{"compound": "Sn3Si5", "space_group": "P3m1", "system": "on the lattice of Ge3Si5", "method": "GGA-PBE", "DOS within ~0.2 eV of EF [states/eV per atom]": 0.234}
{"compound": "ReMoS₄", "system": "sheet, uniaxial strain εyy = +0.5%, y in-plane and ⊥ shortest lattice vector", "method": "MS2", "DOS within ~0.2 eV of EF [states/eV per atom]": 0.541}
{"compound": "orthorhombic Re₇W", "space_group": "Pmmm, orthorhombic", "method": "SCAN", "DOS within ~0.2 eV of EF [states/eV per atom]": 0.688}
{"compound": "orthorhombic InPt₂P", "space_group": "Pmn2₁, orthorhombic", "method": "rev-vdW-DF2", "DOS within ~0.2 eV of EF [states/eV per atom]": 0.323}
{"compound": "hexagonal ordered Cs₃P₀.₅As₀.₅", "space_group": "P6̄m2, hexagonal", "method": "DFT-LDA", "remark": "doubtful", "DOS within ~0.2 eV of EF [states/eV per atom]": 0.151}
{"compound": "trigonal Sn₂CuAu", "space_group": "P3̄m1, trigonal", "system": "-3% [0001] uniaxial strain", "method": "DFT-LDA", "DOS within ~0.2 eV of EF [states/eV per atom]": 0.305, "⟨vF⟩ [10⁵ m/s]": 11.69, "uniaxial stress σ (positive in tension) [GPa]": -5.623}
{"compound": "orthorhombic SnPbSbF", "space_group": "Amm2, orthorhombic", "method": "rev-vdW-DF2", "DOS within ~0.2 eV of EF [states/eV per atom]": 0.415, "⟨vF⟩ [10⁵ m/s]": 6.198}
{"compound": "Hg2H", "space_group": "P-3m1", "method": "GGA-PBEsol", "DOS within ~0.2 eV of EF [states/eV per atom]": 0.238, "⟨vF⟩ [10⁵ m/s]": 11.16}
{"compound": "Ti4Al2CN", "space_group": "P-3m1", "method": "rSCAN", "DOS within ~0.2 eV of EF [states/eV per atom]": 0.444}
{"compound": "orthorhombic ordered PtSi₀.₅Ge₀.₅", "space_group": "Pmc2₁, orthorhombic", "method": "GGA-PBEsol", "DOS within ~0.2 eV of EF [states/eV per atom]": 0.232}
{"compound": "Li4CuAsF3", "space_group": "P6/mmm", "system": "+3.6% shear strain between [0001] and [11-20]", "method": "PBEsol+D3", "DOS within ~0.2 eV of EF [states/eV per atom]": 0.444}
{"compound": "Au3Sb", "space_group": "P-6m2", "method": "GGA-PBEsol", "DOS within ~0.2 eV of EF [states/eV per atom]": 0.359, "ΔE (vs. Pmm2 phase) [meV/atom]": 73.78}